Computed values

- Li2Mg (space group I4/mmm): vdW-DF-C09 (remark: doubtful: the cell and its end members may not have kept one structure) ΔH_mix from the P63/mmc end members Mg and Li -40.46 meV atom⁻¹